First-principles data

Compound  Symmetry  Case  Functional  Remark  Result
oxidative attack of H2O2 on the Si–Si bond of Si(OH)3–SiH3 (a cluster representing silicon) in water  -  6 further explicit waters, etchant at 1 mol/L, multistep oxidation  r²SCAN-D4/SMD//B3LYP-D4  this method missed its lab check  Gibbs free energy barrier at 25 °C (largest rise from the reactants or any preceding minimum) 54.6 kJ mol⁻¹; log10 of the pseudo-first-order Eyring rate constant per bond in s⁻¹ at 25 °C and 1 mol/L etchant 3.2
hexagonal GaN  -  interstitial Mn atom  r2SCAN  -  QTAIM charge of the Mn atom with the defect in the +3 charge state 1.36 e; QTAIM charge of the Mn atom with the defect in the +2 charge state 1.18 e; QTAIM charge of the Mn atom with the defect in the +1 charge state 0.84 e; QTAIM charge of the Mn atom with the defect in the 0 charge state 0.54 e
Q³ α-cristobalite SiO2(101) surface (4.9 SiOH nm⁻²)  -  band of the O-H stretch of OH bonded to Si (one mode per cell) at the reacting site after the step O-HfCl3* + NH3 → O-HfCl2(NH2)* + HCl (earlier: HfCl4 binds at O-H and loses Cl as HCl), 1.6 nm² cell  r²SCAN+rVV10  not checked against measurements; the product may have lower forms  per-cell infrared absorption intensity for light polarized normal to the surface 6.1 km/mol
wurtzite ZnO doped with 8.33% Be on the cation sites  -  (0001) film at +1% biaxial strain, one quasi-random Zn44Be4O48 cell, single domain  LDA  not checked against measurements  e33 1.41 C/m²; e31 -0.59 C/m²; e15 -0.48 C/m²; piezoelectric stress constant e31,f of a clamped thin film -1.31 C/m²
free pair of neutral aluminum and chromium atoms  -  lowest electronic state found, relative to the separate atoms  scalar-relativistic MP2  not checked against measurements  V(r = 0.15 Å) 10732.2 eV; V(r = 0.2 Å) 6126.4 eV; V(r = 0.25 Å) 3877.8 eV; V(r = 0.3 Å) 2641.2 eV; V(r = 0.35 Å) 1792.7 eV; V(r = 0.4 Å) 1245.8 eV
gas-phase reaction GeMe2(NH2)2 → GeMe(NH2)2 + Me  -  -  a collision-limit estimate on CCSD(T)//PBE0-D3(BJ)  not checked against measurements  upper limit of log10 k∞ (k∞ in s⁻¹) at 200 °C -17.4; upper limit of log10 k∞ (k∞ in s⁻¹) at 300 °C -11.1; upper limit of log10 k∞ (k∞ in s⁻¹) at 400 °C -6.6
amorphous Ga2O3  -  Ga atom (with a share of the trapped electrons; neighbours O at 1.87, 1.96 and 2.02 Å; nearest metal Ga at 2.63 Å; 1.26 Å from the defect) at an O vacancy (charge 0; the missing O was bonded to 2 Ga; nearest metals Ga at 1.3 Å, Ga at 1.6 Å, Ga at 3.0 Å, Ga at 3.5 Å and Ga at 3.7 Å)  HSE06 on r²SCAN geometries  such values missed their lab check; a learned potential made the glass; includes a lasting rearrangement of the glass  ⁷¹Ga QCC (C_Q) -32.1 MHz; electric-field-gradient (EFG) asymmetry η 0.64
AlN  P63mc, hexagonal  ordered alloy formed by replacing 1 out of every 4 Al atoms with B, wurtzite structure, neutral Al3BN4 cell of symmetry P3m1, B fills whole (0001) planes, in tension along [0001], other stresses relaxed  r2SCAN  -  true stress at 1% elongation 4.71 GPa; true stress at 2.5% elongation 11.8 GPa; true stress at 5% elongation 23.3 GPa; true stress at 7.5% elongation 33.8 GPa; true stress at 10% elongation 42.5 GPa; true stress at 12.5% elongation 48.6 GPa
amorphous In-Ga-Zn oxide (In:Ga:Zn = 1:4:1)  -  O atom (bonded to 1 In and 2 Ga; 3.11 Å from the defect) at an O vacancy holding one H (charge -1; as H on metal; the missing O was bonded to 1 In and 2 Ga; nearest metals Ga at 1.7 Å, In at 1.8 Å, Ga at 2.3 Å, Ga at 3.2 Å and Ga at 3.3 Å)  HSE06 on r²SCAN geometries  such values missed their lab check; a learned potential made the glass; metals trap two of the electrons, and in HSE06 such forms are almost never as stable as charge +1  ¹⁷O quadrupolar coupling constant C_Q 4.04 MHz
GaSb  F-43m, cubic  30-degree Shockley partial, Burgers vector 1/6⟨112⟩, line along ⟨110⟩, glide plane (111), core structure: Ga core: glide set, with its core atoms paired along the line; Sb core: glide set, unreconstructed, dipole array with cores 21 Å apart  r2SCAN  not checked against measurements; the cell has little or no gap, so it may not be converged  length of the most compressed Ga-Sb bond, Sb core 2.60 Å; maximum Ga–Sb bond length at the Sb core 2.75 Å
C2F3I⁻(g) → CFI(g) + CF2⁻(g)  -  parent molecule: trifluoroiodoethylene  ωB97M-V//ωB97X-D3(BJ)  not checked against measurements  ΔE_diss(0 K) 4.51 eV
silicon-doped phosphorene, silicon on the phosphorus site, free-standing monolayer  -  -  dielectric-dependent range-separated hybrid r²SCAN  a charge is only barely stable  favored charge state with the Fermi energy at the gap centre 0.00 e; maximum stable charge state 1 e; smallest stable q (signed) -1 e